Formula & Case & Theory & Remark & Result \\
\hline
Si_Al substitutional defect at the coincidence-site interface of IrAl(110) and Ta-terminated WC-structured TaN(0001) & one solute atom per 1.14 nm², matched at 9:16 surface cells, rotated by 5.9°, TaN strained by -0.4% and -4.2% & PBEsol & not checked against measurements; an idealized interface, with no sites tried inside the TaN & segregation energy from a substitutional site in bulk IrAl (negative if bound) (most stable site) -0.96 eV \\
Σ5 (310)[001] symmetric tilt coincidence-site-lattice boundary in CsCl-type IrAl with Sn occupying the Al site & substituting for Al 1.3 Å from the boundary plane, one solute atom per 0.85 nm² & r2SCAN & not checked against measurements & segregation energy from a substitutional site in bulk IrAl (negative if bound) -1.48 eV \\